Simulation summary

| compound | case | theory | remark | result |
|---|---|---|---|---|
| bare ruthenium(0001) | reaction Hf(OiPr)4 → Hf(OiPr)3* + OiPr* (Hf(OiPr)4 = tetraisopropoxohafnium) at a full inhibitor layer of butanethiol (bound by BuSH → C4H9S* + ½ H2; 5.7 per nm²), less one molecule per cell,, 1.57 nm² cell | optB88-vdW//r2SCAN+rVV10 | not checked against measurements; from a constrained structure, not a true saddle | transition-state energy (relative to the separated reactants) 2.82 eV; activation barrier (from the adsorbed state) 4.19 eV; shift of the transition-state energy by the inhibitor (inhibited less uninhibited surface, each at its best site) 5.15 eV |
| non-crystalline SiO2 with 4.1 surface OH groups per square nanometer | reaction O-H* + MoOF4 → O-MoOF3* + HF at a full inhibitor layer of acetic acid (bound by AcOH + OH* → C2H3O2* + H2O; 3.4 per nm²), 1.45 nm² cell | r2SCAN+rVV10 | not checked against measurements; one patch of a glass that a learned potential made; the slab has a lower form | transition-state energy (relative to the separated reactants) 0.66 eV; activation barrier (from the adsorbed state) 1.79 eV; shift of the transition-state energy by the inhibitor (inhibited less uninhibited surface, each at its best site) 1.25 eV; reaction energy (from the separated reactants to the adsorbed products) -0.32 eV; reaction energy (from the separated reactants to the separated products) 0.07 eV |